Calculated properties

Experimentally, Ti (P63/mmc) has a bulk modulus of 105 GPa (polycrystal, 298 K). We ran PW91 on Ti (Fm-3m) and found that its bulk modulus is 108 GPa.

We ran PBE+U on the strontium manganese oxide SrMn2O5 (C2) and found that its lattice constant a is 16.45 Å, its lattice constant b is 3.863 Å, its lattice constant c is 9.130 Å and its β of the conventional cell is 103.3 °.

We ran PET-OMat-S (machine-learned potential) on Nb6C5N (C2/m) and found that its volume is 11.4 Å³ per atom.

When AlGe2TaO6 (Fm-3m) (at 2 GPa) is calculated with PBE0@PBE, the theoretical smallest direct gap is 3.809 eV.